- Cs5CoO2Te (space group P4/mmm): r²SCAN+rVV10 effective mass of electrons in the (001) plane 1.5 m_e, electron effective mass along c 0.55 m_e
- Na₄NdHo₃Te₈ (space group R-3m, rhombohedral): HSE06 (remark: 4f levels left out) calculated band gap 1.75 eV
- NbHTeS (space group R3m, rhombohedral): r²SCAN with spin–orbit coupling magnitude of the valence-band spin splitting 190 meV, CB spin splitting 28 meV
- AcMo₂O₇F (space group P2/c, monoclinic): r2SCAN E_above_hull 45 meV atom⁻¹, E_coh 5.91 eV/atom, mass per unit volume 4.71 g cm⁻³, formation energy with SOC -2.680 eV/atom
- ordered ZnTe₀.₅Se₀.₅ (space group I-42d, tetragonal): r²SCAN+rVV10 Vzz at the Zn nucleus -0.55 ×10²¹ V/m², EFG asymmetry parameter η at the Zn site 0.49, absolute value of the nuclear quadrupole coupling constant of zinc 1.62 MHz, maximum zinc nuclear quadrupole resonance (NQR) frequency 0.465 MHz, Vzz at the Te nucleus -2.70 ×10²¹ V/m², EFG asymmetry parameter η at the Te site 0.00
- MgInF₃ (space group C2/m, monoclinic): r²SCAN+rVV10 average partial charge on magnesium by Bader partitioning 1.79 e, average partial charge on indium by Bader partitioning 0.86 e, average partial charge on fluorine by Bader partitioning -0.88 e
- Li₂HoBiS₄ (space group P2/m, monoclinic): r²SCAN shifted to the HSE06 gap refractive index at 589 nm for light polarized at 10° to a 2.77, RI at 589 nm (along b) 2.93, refractive index at 589 nm nearly normal to the ab plane 2.94
- LiHf(CO₃)(PO₄) (space group Pmn2₁, orthorhombic): r2SCAN O 2p orbital occupancy per atom 4.9, normalized first moment of the occupied O 2p projected density of states about the VBM -2.91 eV
- Sm₂SiO₄Se (space group Pbcm, orthorhombic): r2SCAN density of states effective mass for electrons 2.3 m_e, effective density of states at the conduction band edge at 300 K 8.6e+19 cm⁻³, energy distance from the lowest conduction band to the next 0.04 eV, hole mass 0.97 m_e, hole DOS mass mdh 7.1 m_e, Nv at 300 K 4.8e+20 cm⁻³
- C₈H₁₂FeN₂O₄S (space group Pmc2₁, orthorhombic): r²SCAN+rVV10 mean N Bader volume 12.1 Å3, mean H Bader volume 5.8 Å3, mean Fe Bader volume 10.0 Å3, mean C Bader volume 10.4 Å3, mean O Bader volume 15.0 Å3, mean S Bader volume 3.5 Å3
- FeOF (space group Pnma): r²SCAN+U b-axis hole effective mass 1.4 m_e, mh* (∥ a) 10 m_e
- GaTiSbO₆ (space group P4₂nm, tetragonal): r2SCAN effective mass of holes in the a–b plane 1.5 m_e, effective hole mass along the crystallographic c axis 2.0 m_e
- Ag₂GeSbSe₄ (space group Pmn2₁, orthorhombic): r²SCAN+rVV10 mean Ag Bader volume 18.7 Å3, mean Ge Bader volume 17.8 Å3, mean Sb Bader volume 21.5 Å3, mean Se Bader volume 25.2 Å3
- Fe(CO₃)(O₂) (space group P1, triclinic): r²SCAN+U+rVV10 Neel temperature 295 K, mean-field transition temperature TMF 567 K, Curie–Weiss temperature -547 K, bandwidth of spin-wave excitations 75 meV, maximum magnon propagation speed 45 km s⁻¹, magnon velocity (minimum) 9.6 km s⁻¹
- Mg₄Ir₃Zn (space group I4/mmm, tetragonal): r2SCAN elastic constant C11 250 GPa, elastic constant C12 36.9 GPa, elastic constant C13 103 GPa, elastic constant C33 182 GPa, elastic constant C44 95.4 GPa, elastic constant C66 29.4 GPa
- Ti₃PdZn₆ (space group P2₁/m, monoclinic): r2SCAN volume per atom 14.8 A^3/atom
- RbYMgTe₃ (space group P2₁/m, monoclinic): r²SCAN+rVV10 Rb 4p orbital occupancy per atom 6.0, normalized first moment of the occupied Rb 4p projected density of states about the VBM -10.98 eV, Y 4d orbital occupancy per atom 1.8, Te 5s orbital occupancy per atom 1.8, normalized first moment of the occupied Te 5s projected density of states about the VBM -10.09 eV, Te 5p orbital occupancy per atom 5.0
- Ti5WSn2 (space group I4/mmm): r2SCAN ε″ (interband, 0.5 eV) 51, ε″ (interband, 0.75 eV) 37, ε″ (interband, 1 eV) 30, ε″ (interband, 1.25 eV) 27, ε″ (interband, 1.5 eV) 27, ε″ (interband, 2 eV) 20
- C₆H₉N₂O₅P (space group Cc, monoclinic): r²SCAN+rVV10 hole band mass in a direction inclined at 2° to [100] 4.9 m_e, hole mass 2° off the ab-plane normal 20 m_e
- NaLiY2F8 (space group Cmcm): r2SCAN electron effective mass along c 0.62 m_e, electron effective mass along b 0.68 m_e, electron effective mass along the a axis 0.73 m_e
- Y₅Te₅Se₂ (space group C2/m, monoclinic): r²SCAN+rVV10 Vzz at the Se nucleus -3.21 ×10²¹ V/m², EFG asymmetry parameter η at the Se site 0.21
- SrAu₃Bi₃ (space group P6₃/m, hexagonal): r²SCAN+rVV10 average partial charge on strontium by Bader partitioning 1.46 e, average partial charge on gold by Bader partitioning -0.75 e, average partial charge on bismuth by Bader partitioning 0.26 e
- Ca₆Ag₂Zn (space group Fmmm, orthorhombic): r2SCAN Vzz at the Ag nucleus 0.53 ×10²¹ V/m², EFG asymmetry parameter η at the Ag site 0.03, Vzz at the Zn nucleus -0.32 ×10²¹ V/m², EFG asymmetry parameter η at the Zn site 0.81, absolute value of the nuclear quadrupole coupling constant of zinc 0.950 MHz, maximum zinc nuclear quadrupole resonance (NQR) frequency 0.259 MHz
- Y₃Au₄ (space group R-3, rhombohedral): r2SCAN lightness (L*) 81, CIELAB a* 0.00, b* 19, chroma C* 19